First-principles data

We ran r²SCAN+rVV10 on Rb3NaU3Te8 (space group R-3m) and found that its sizes of spin moments (with spin-orbit coupling, U) is 2.04 μB.

We ran r2SCAN on Mn2Ni (space group Pnma) and found that its elastic constant (C11) is 222 GPa, its elastic constant (C12) is 94.2 GPa, its elastic constant (C13) is 42.3 GPa, its elastic constant (C22) is 160 GPa, its elastic constant (C23) is 65.3 GPa and its elastic constant (C33) is 247 GPa.

When Mg2Ag5Sn2 (space group Amm2, #38) is calculated with r2SCAN, the colour CIELAB (L*) is 87, the colour CIELAB (a*) is 0.00, the colour CIELAB (b*) is -2 and the colour CIELAB (C*) is 2.

When Zr2PtSi2 (space group C2/m) is calculated with r2SCAN, the mean Bader charge (Zr) is 1.49 e, the mean Bader charge (Pt) is -1.79 e and the mean Bader charge (Si) is -0.59 e.

We ran r2SCAN on La8Ni2C (space group C2/m, #12) and found that its states at the Fermi level per eV per atom of its element (La 5d) is 0.97, its states at the Fermi level per eV per atom of its element (La 4f) is 0.097, its states at the Fermi level per eV per atom of its element (Ni 3d) is 0.27 and its states at the Fermi level per eV per atom of its element (C 2p) is 0.22.

We ran r2SCAN on CeNp2Zr3N6 (space group C2/m, #12) and found that its formation energy is -1.8 eV/atom.

When Sr2Pt4Ga3Ge (space group P-4m2, #115) is calculated with r2SCAN, the states at Fermi level with spin-orbit coupling is 0.49 per eV per atom.

When RbTlGeSe3 (space group C2/m) is calculated with r²SCAN+rVV10, the formation energy is -0.7 eV/atom.

We ran HSE06 on MgMnSe2 (space group Pna2_1, #33) and found that its calculated band gap is 3.5 eV.

When Sr2ZnNi2(PO4)4 (space group P1, #1) is calculated with r²SCAN+U, the elastic constant (C24) is -10.6 GPa, the elastic constant (C25) is 11.1 GPa, the elastic constant (C26) is 11.4 GPa, the elastic constant (C34) is -7.3 GPa, the elastic constant (C35) is -8.4 GPa and the elastic constant (C36) is -2.1 GPa.

When AuGeTe (space group Pmn2_1, #31) is calculated with HSE06, the calculated band gap is 0.0 eV.

When AgCr5S8 (space group P2_1/m, #11) is calculated with r2SCAN, the distance to the next valence band of its spin is 0.03 eV.

We ran r²SCAN+U on Ca2TiVO6 (space group C2/m) and found that its mean Bader basin volume (Ca) is 11.4 Å³, its mean Bader basin volume (Ti) is 6.6 Å³, its mean Bader basin volume (V) is 6.6 Å³ and its mean Bader basin volume (O) is 12.3 Å³.

We ran r2SCAN on Y2MgHf (space group P4/mmm, #123) and found that its volume is 27 Å³/atom.

When AcVAsO6 (space group P312, #149) is calculated with HSE06, the sizes of the largest moments within atomic spheres (V) is 0.80 μB.

We ran r²SCAN+rVV10 on AuSb2F12 (space group P-1, #2) and found that its bulk over shear modulus is 2.22, its longitudinal sound speed is 2.51 km/s, its transverse sound speed is 1.33 km/s, its mean sound speed is 1.49 km/s, its Debye temperature is 184 K and its minimum lattice thermal conductivity is 0.50 W/(m K).

When SrFe2(P2O7)2 (space group P-1, #2) is calculated with r²SCAN+U, the bulk modulus is 76 GPa.

We ran r2SCAN on Sc3SnC (space group Pm-3m, #221) and found that its electrons per atom (filled shells, C 2p) is 3.5 and its band centre from the Fermi level (filled shells, C 2p) is -2.98 eV.

When NaPrTe2 (space group Fd-3m) is calculated with r²SCAN+rVV10 (remark: 4f levels left out), the gap slope with pressure is -78.2 meV/GPa, the calculated gap slope with log volume is 2.55 eV, the calculated least direct gap slope with log volume is 2.55 eV and the hydrostatic bulk modulus is 32.6 GPa.

We ran r2SCAN on CrMnCoSi (space group F-43m, #216) and found that its states at the Fermi level per eV per atom of its element (Cr 3d) is 0.61, its states at the Fermi level per eV per atom of its element (Mn 3d) is 0.053, its states at the Fermi level per eV per atom of its element (Co 3d) is 0.39 and its states at the Fermi level per eV per atom of its element (Si 3p) is 0.078.

We ran r²SCAN+rVV10 shifted to the HSE06 gap on TlScGeSe3 (space group P2_1/m, #11) and found that its calculated onset above band gap is 0.31 eV, its onset of direct absorption at 10 per μm is 2.00 eV, its direct absorption at 589 nm is 11 per μm and its efficiency of an ideal solar cell 0.5 μm thick by direct absorption is 22.5 %.

When PdSn3 (space group Cmcm, #63) is calculated with r2SCAN, the absorption of a small sphere in water (400 to 700 nm) is 10 μm²/μm³ and the absorption of a small sphere in water (700 to 1350 nm) is 2.6 μm²/μm³.

When CsRbInBr3 (space group Cmmm) is calculated with r2SCAN, the r2SCAN gap without the coupling is 0.67 eV.

When Zr2Ni3Si (space group R-3m, #166) is calculated with r2SCAN, the interband ε2 (0.5 eV) is 79, the interband ε2 (0.75 eV) is 53, the interband ε2 (1 eV) is 39, the interband ε2 (1.25 eV) is 37, the interband ε2 (1.5 eV) is 34 and the interband ε2 (2 eV) is 20.

We ran r2SCAN on Ce2YbPdPt2Sn3 (space group Amm2, #38) and found that its states at the Fermi level per eV per atom of its element (Sn 5s) is 0.025 and its states at the Fermi level per eV per atom of its element (Sn 5p) is 0.20.

When HfRuZn4 (space group F-43m, #216) is calculated with r2SCAN, the calculated least direct gap with spin-orbit coupling is 0.38 eV.

When La4MgCo (space group C2/c, #15) is calculated with r2SCAN, the states at the Fermi level per eV per atom of its element (La 5d) is 0.96, the states at the Fermi level per eV per atom of its element (La 4f) is 0.091 and the states at the Fermi level per eV per atom of its element (Co 3d) is 0.54.

We ran r2SCAN on ZrNbGe (space group I4/mmm, #139) (remark: metallic, and in good metals electrons carry most of the heat) and found that its bulk over shear modulus is 2.25, its longitudinal sound speed is 5.63 km/s, its transverse sound speed is 2.98 km/s, its mean sound speed is 3.33 km/s, its Debye temperature is 374 K and its minimum lattice thermal conductivity is 0.92 W/(m K).

We ran r2SCAN on ScZr2NbO (space group P4/mmm) and found that its interband ε2 (3 eV) is 15 and its interband ε2 (5 eV) is 7.7.

When Sc6WSb2 (space group P-62m, #189) is calculated with r2SCAN, the mean Bader charge (Sc) is 1.36 e, the mean Bader charge (W) is -3.97 e and the mean Bader charge (Sb) is -2.09 e.

When α-CoV2O6 is calculated with r²SCAN+U, the electron effective mass is 5.60 m_e.

When Sr2PdO3 (space group Immm, #71) is calculated with HSE06, the calculated least direct gap is 2.29 eV and the calculated band gap with spin-orbit coupling is 2.03 eV.